Calculated properties

With DFT-PBEsol, we obtain for aluminum on the silicon site (site 7 of 7) in ordered Sn₀.₁₂₅Si₀.₈₇₅ (space group R3m, no. 160) (doped with 14.3% aluminum) a theoretical gap between filled and empty levels of 0.000 eV.
Calculations on the (010) HfGeO₄ surface (space group Cmmm, no. 65) (slab thickness = 13.4 Å) with DFT-PBE yield a mean distance to the nearest neighbour of 1.944 Å, a distance between the film's outermost nuclei of 12.81 Å and a shortest distance between two atoms of 1.859 Å.
Calculations on the (110) MgPb₂SeTe₂ surface (space group I4mm, no. 107) (slab thickness = 9.4 Å) with DFT-PBEsol yield an electron affinity of 3.91 eV.
With DFT-r2SCAN, we obtain for ordered Hf₀.₅Zr₀.₅O₂ (space group Pmmn, no. 59) (remark: doubtful: it includes the strain energy of another functional's geometry) a formation energy of -3.82 eV per atom.